Computed values

DFT (PBEsol) gives orthorhombic CrAu2 (space group #69) a formation energy of 0.08 eV/atom.
DFT (PBEsol) predicts that hexagonal Ti6PdSb2 (space group #189) has a formation energy of -0.48 eV/atom.
HSE06 hybrid DFT predicts that orthorhombic HfIrCu (space group #63) has a formation energy of -0.69 eV/atom.
DFT-LDA gives rhombohedral In4Ga3P3As4 (space group #160) (remark: doubtful: it includes the strain energy of another functional's geometry) a formation energy of -0.23 eV/atom.
r2SCAN meta-GGA gives trigonal ZrSnPtS6 (space group #156) (remark: doubtful: it includes the strain energy of another functional's geometry) a formation energy of -0.92 eV/atom.
r2SCAN meta-GGA predicts that Hf3NiN (space group Cmcm) has a formation energy of -1.08 eV/atom.
r2SCAN+D3(BJ)-ATM predicts that Mg4InGaP2N8 (space group Pm) (remark: doubtful: it includes the strain energy of another functional's geometry) has a formation energy of -0.95 eV/atom.
HSE06 hybrid DFT gives LiIr (space group P-6m2) (remark: doubtful: it includes the strain energy of another functional's geometry) a formation energy of -0.23 eV/atom.
DFT (PBEsol) gives rhombohedral BaMgSe2O6 (space group #148) a formation energy of -1.82 eV/atom.
SevenNet-l3i5 (machine-learned potential) gives FeZn5 (space group R32) (remark: not the ground state) a formation energy of -0.01 eV/atom.
PET-OMat-S+D3(BJ) (machine-learned potential) gives BeCu2Br4 (space group I-42m) a formation energy of -0.73 eV/atom.
MS-PBEl gives tetragonal Pt5Cu (space group #123) a formation energy of -0.05 eV/atom.
DFT-LDA gives cubic Pb7Si (space group #215) (remark: doubtful: it includes the strain energy of another functional's geometry) a formation energy of 0.35 eV/atom.
r2SCAN meta-GGA gives rhombohedral TlInBr3 (space group #146) a formation energy of -1.05 eV/atom.
DFT (PBEsol) gives tetragonal Ca2Se3 (space group #109) a formation energy of -1.48 eV/atom.
DFT (PBEsol) predicts that rhombohedral KNaCa2Br6 (space group #146) has a formation energy of -2.01 eV/atom.
BEEF-vdW predicts that monoclinic RbKBi2F8 (space group #12) has a formation energy of -2.72 eV/atom.
DFT (PBEsol) gives tetragonal Ba2Fe2OSe2F2 (space group #139) a formation energy of -1.99 eV/atom.
r2SCAN+rVV10 gives tetragonal YbRu2P2 (space group #139) (remark: doubtful: it includes the strain energy of another functional's geometry) a formation energy of -1.11 eV/atom.
DFT (PBEsol) gives cubic LaAgAlIn (space group #216) a formation energy of -0.30 eV/atom.
r2SCAN meta-GGA predicts that trigonal HfTiPtSe6 (space group #156) (remark: doubtful: it includes the strain energy of another functional's geometry) has a formation energy of -1.09 eV/atom.
MACE-MPA-0 (machine-learned potential) predicts that tetragonal YCoGa5 (space group #123) has a formation energy of -0.48 eV/atom.
PET-OMAD-S (machine-learned potential) predicts that trigonal MgZn2S3 (space group #156) has a formation energy of -1.01 eV/atom.
SevenNet-l3i5 (machine-learned potential) gives Ag8Ga (space group I4/mmm) a formation energy of -0.01 eV/atom.
r2SCAN meta-GGA gives tetragonal ordered Na0.5Rb0.5Au (space group #123) a formation energy of -0.28 eV/atom.
r2SCAN meta-GGA predicts that SnHg2MgTe4 (space group I-4) has a formation energy of -0.32 eV/atom.
DFT (PBEsol) predicts that monoclinic MoTa2VC2 (space group #6) has a formation energy of -0.50 eV/atom.
r2SCAN meta-GGA gives tetragonal magnesium orthogermanate (space group #122) a formation energy of -2.49 eV/atom.
LAK gives orthorhombic Cd2HgSTe2 (space group #44) (remark: doubtful: it includes the strain energy of another functional's geometry) a formation energy of -0.44 eV/atom.
WC gives KScS2 (space group R-3m) a formation energy of -1.96 eV/atom.
DFT (PBEsol) gives LaRu2As2 (space group I4/mmm) a formation energy of -0.78 eV/atom.
DFT (PBEsol) gives cubic Cs2OsZnC6N6 (space group #225) a formation energy of -0.16 eV/atom.